Formula; Symmetry; Case; Method; Remark; Result
TaSr₄SbN₂O₆; Amm2, #38; -; MACE-MPA-0 (machine-learned potential); -; enthalpy of formation -2.29 eV atom⁻¹
TiRu6Al5; Cmmm; (010) surface, 19.0 Å film; r2SCAN+SOC; -; electron work function 4.73 eV
W₂BaO₆; C2/m, #12; vanadium at the W position, on 1 of 8 sublattice sites; GGA-PBEsol; -; substitutional energy -0.19 eV
Au₂PrSi₂; I4/mmm, #139; (100) facet, 8.5 Å thin film; GGA-PBEsol; -; maximum spin magnetic moment on a single atom 2.255 μB
TlCsO₂; R3̄m, #166; -; GGA-PBEsol; doubtful; ε(0) 16.9
Co₂YSi₂; I4/mmm, #139; neutral Co-on-Si antisite defect (Co_Si), simulation box of 25 atoms; GGA-PBEsol; -; DOS near EF (about ±0.4 eV) 0.674 states/eV per atom
Rh₂Mo; P2₁/m, #11; -; GGA-PBEsol; -; average volume per atom 14.0 A^3/atom
Y₃As₂Bi; P3̄m1, #164; neutral Bi-on-As antisite defect (Bi_As), simulation box of 24 atoms; OFR2; -; DOS near EF (about ±0.4 eV) 0.178 states/eV per atom
Ga₂LuCeO₆; R32, #155; -; GGA-PBEsol; -; total magnetic moment per atom 0.10 μB per atom
HfBa₂OS₃; Immm, #71; (010) facet, 5.0 Å thin film; r²SCAN; -; conduction band minimum below the vacuum level 1.83 eV
Ag₃Br₅; C2/m, #12; -; GGA-PBEsol; -; DOS near EF (about ±0.4 eV) 0.448 states/eV per atom
NiRuW₂; I4/mmm, #139; (100) facet, 5.7 Å thin film; r²SCAN; -; "average nearest-neighbor distance 2.616 Å; geometric slab thickness excluding atomic radii 3.694 Å; shortest interatomic contact 2.589 Å"
UWN4; P4/mmm; -; GGA-PBEsol; -; average volume per atom 10.7 A^3/atom
MoCu₂Cl₆; R3̄, #148; sheet, 2 ML; DFT-LDA; -; electron work function 5.91 eV
B2 FeCo; -; Sc at the Co position (Sc_Co), dopant: Sc, 12.5%; DFT-LDA; -; "DOS near EF (about ±0.4 eV) 1.018 states/eV per atom; DOS spin polarization near EF -59.69 %; net spin magnetization integrated over the cell 31.55 μB; maximum spin magnetic moment on a single atom 2.521 μB"
In3Al2As4Sb; Imm2; (010) surface, 8.5 Å film; WC; -; valence band maximum below the vacuum level 4.69 eV